DFT results

Sr2Cu3Ge5 (Ibam) | r²SCAN | formation energy: -0.36 eV per atom
pyrite-type SiN2, nitrogen-site sulfur | the study of a defect (r2SCAN, against HSE06's band edges) | defect's formation energy in mid-gap, under the growth that favours it: 5.24 eV
W15IrC16 (Fmm2), dilute Ir solute | r²SCAN | heat of solution of the dopant: 1.60 eV | heat of solution of the dopant at saturation: 1.97 eV | change of volume by one atom of the dopant: -1.0 Å³ | binding energy of the dopant with a vacancy: 0.86 eV
orthorhombic ZrHf2N4 (Cmcm, #63) | derived from HSE06, and from the study of doping limits (r2SCAN, against HSE06's band edges) | span between the two doping limits: 1.85 eV
orthorhombic Zr3GeN(130) slab (Cmcm, #63) | r²SCAN | adsorption energy of whole H2O in r2SCAN: -0.92 eV
HgTe (P3221) | r²SCAN | density: 8.32 g/cm³ | energy above competing phases: 34 meV/atom | cohesive energy: 1.53 eV/atom; vs experimental value: HgTe (F-43m): cohesive energy = 71.7 kcal/mol; HgTe (coloradoite, F-43m): density = 8.09 g/cm³ (calculated from X-ray cell)
tetragonal TiCu4Te4 (I-42m, #121) | r2SCAN+rVV10 | shear modulus: 29 GPa | Young's modulus: 75 GPa
Fe8Al3 (R-3m) | r²SCAN | energy of the cheapest swap of two unlike atoms: -0.17 eV
orthorhombic MoBa3N4(021) slab (Pbca, #61) | r²SCAN | surface energy: 0.57 J/m²
rhombohedral Al15FeMg8O32 (R-3m, #166) | r²SCAN | volume: 9.5 Å³ per atom
15R-ZnS (R3m), Ag on Zn's site | the study of a defect (r2SCAN, against HSE06's band edges, with one trapped carrier's self-interaction removed) | defect's formation energy in mid-gap, under the growth that favours it: 0.18 eV
6H-SiC (P63mc, #186), silicon-site boron | derived from HSE06, and from the study of a defect (r2SCAN, against HSE06's band edges, with one trapped carrier's self-interaction removed) | distance of the dopant's acceptor level from the nearer band edge: 0.42 eV
C54 TiSi2 (Fddd) | PBEsol | density: 4.18 g/cm³ | energy above competing phases: -102 meV/atom | states at Fermi level: 0.37 per eV per atom; vs experimental value: density = 4.043 g/cm³
Sc7InCr8Te8O48 (P-1) | r2SCAN+U | density: 5.41 g/cm³ | energy above competing phases: 20 meV/atom
orthorhombic InSbSe (Pnma, #62) | derived from a search for surface states (r2SCAN+rVV10) (remark: may differ on a face or cut of like energy) | share of the crystal's semilocal gap that the face keeps: 99 %
rhombohedral MoScO3 (R-3, #148) | r2SCAN+U | magnetic moment: 0.00 μB per atom
orthorhombic V2TiC2(010) slab (Immm, #71) | r²SCAN | surface energy: 2.35 J/m²
rhombohedral Y5C (R-3m, #166) | r²SCAN | density: 4.43 g/cm³ | energy above competing phases: 31 meV/atom | cohesive energy: 4.88 eV/atom | states at Fermi level: 0.81 per eV per atom
orthorhombic Ag2GeO3 (P212121, #19), silver-site lithium | the study of a defect (r2SCAN, against HSE06's band edges) | defect's formation energy in mid-gap, under the growth that favours it: 0.33 eV
Mg4PdGa3 (Pmm2), (112) surface | r²SCAN | surface energy: 0.89 J/m²
La3Bi2Te (Immm) | r²SCAN | magnetic moment: 0.00 μB per atom
rhombohedral GdBaO2 (R-3m, #166) | r²SCAN | magnetic moment: 0.00 μB per atom
Li4FeW2SbO12 (P1) | r2SCAN+U | largest atomic moment: 3.96 μB | magnetisation: 0.00 T | lead of parallel spins over the best other order: -19 meV per magnetic atom
trigonal Sn18Hf36LiP17 (P-3m1, #164) | r²SCAN | shear modulus: 30 GPa | Young's modulus: 84 GPa
tetragonal Sn4CoFe (I422, #97) | r²SCAN | formation energy: 0.14 eV per atom
PdGaSn (F-43m) | r2SCAN+rVV10 | volume: 19.7 Å³ per atom
monoclinic W2LaRbO8 (C2/m, #12) | r²SCAN | electronic permittivity by r2SCAN: 3.87
orthorhombic MgLu2S4 (Pnma, #62), start: r²SCAN | G0W0@r2SCAN | least direct gap by G0W0 from r2SCAN: 3.50 eV | excess of the least direct gap over the band gap by G0W0 from r2SCAN: 0.07 eV
monoclinic As2Se3 (P21/c, #14) | HSE06+D3 | calculated band gap: 1.69 eV; vs experimental value: optical gap = 2.0 eV (monoclinic, single crystal, 10 K, direct-transition fit to absorption edge)
quadruple perovskite V4Cu3CaO12(100) slab | r²SCAN | surface energy: 1.21 J/m²
trigonal HfMgBr6(0001) slab (P-31c, #163) | r2SCAN+rVV10 | adsorption energy of CO by the try's functional: -0.092 eV | length of the adsorbed CO's bond: 1.126 Å
orthorhombic Lu2SrO4(001) slab (Pnma, #62) | r²SCAN | surface energy: 1.12 J/m²